| compound | system | theory | remark | result |
|---|---|---|---|---|
| a-InGaZnO4 cooled at a rate of 3 × 10¹² K/s | O atom (bonded to 1 In, 1 Ga and 1 Zn; 3.96 Å from the defect) at interstitial H (charge -1; as H on metal; nearest metals Zn at 1.8 Å, Zn at 2.0 Å, Ga at 2.0 Å, Ga at 2.8 Å and Zn at 3.1 Å) | r²SCAN | not checked against measurements; a learned potential made the glass; usually not the lowest form at this charge; without the cell's charged background, about 0.2 eV higher per unit of positive charge; with the core hole its sign may differ | initial-state O 1s binding-energy shift (relative to its element's mean in the defect-free film) -0.38 eV; initial-state O 1s binding-energy shift (relative to the same atom without the defect) -0.02 eV |
| N_O defect in a-In-Ga-Zn-O with a cation ratio of In:Ga:Zn = 2:1:1 | oxygen position formerly bound to one zinc (1.98 Å) and three indium atoms (2.07, 2.15, 2.28 Å) | HISS | a learned potential made the glass; not checked against measurements, and a related check on crystals missed; a single hole may be bound too weakly; one site in one model | transition level below conduction band (+1/0) 0.53 eV; transition level below conduction band (0/-1) 1.47 eV; transition level above valence band (+1/0) 2.63 eV; transition level above valence band (0/-1) 1.69 eV |